r2SCAN on PBEsol geometries predicts that random substitution of tungsten by molybdenum in W (Im-3m, #229) (concentration of 6.0 per 100 host sites) has an electronic density of states at the Fermi energy, N(E_F) of 0.40 states/(eV atom).

HSE06 on r2SCAN+rVV10 geometries predicts that Hf0.5Zr0.5O2 (polar orthorhombic, No. 29) doped with Al on 6.25% of cation sites and F on 3.12% of anion sites (zero external stress, single Hf15Zr15Al2O62F2 SQS cell, concerted ferroelectric switching by O migration across the cation layers via Pbcm) has a calculated band-gap energy (at the transition state) of 5.67 eV.

r2SCAN+rVV10//rev-vdW-DF2 predicts that the reaction CH3OH* → CH2OH* + H* on Ru(0001) precovered with 1.3 dmbd per nm² (1.59 nm² cell, dmbd: 2,3-dimethylbutadiene) (remark: the same calculation in rev-vdW-DF2 missed its lab check on clean surfaces' barriers; the clean surface's cell may differ in width) has a coverage-induced shift of the transition-state energy from its clean-surface value, both relative to the gas phase of 0.18 eV.

r2SCAN gives diffusion of the pair of substitutional Ti and a vacancy on Ni sites along the Σ5 (210)[001] symmetric tilt grain boundary in CsCl-type NiAl (remark: not checked against measurements; the defect's lowest form includes an antisite, and might come apart) a segregation energy relative to the same defect in bulk NiAl (negative = favourable) of -1.46 eV.